Computed values

ordered Mg0.5Zn0.5O (P3m1), (11-20) facet, 4.9 Å film | rigid-ion Morse (force field) | specific surface energy 1.27 J/m²
ordered In0.75Al0.25P0.25As0.75 (P3m1), cadmium incorporated on the indium sublattice (Cd_In) (site 3 of 3), 1 in 12 | WC (remark: doubtful: it includes the strain energy of another functional's geometry) | ΔE_sub 0.74 eV
NiAs-type MoN (P63/mmc), (10-10) surface, 10.0 Å film | PBE (remark: doubtful: it includes the strain energy of another functional's geometry) | specific surface energy 1.42 J/m²
HfZrTiN3 (P3m1), phosphorus incorporated on the nitrogen sublattice (P_N) (next to 3 Ti and 3 Zr), 1 in 12 | PET-MAD-S 1.6 (machine-learned potential) | ΔE_sub 2.92 eV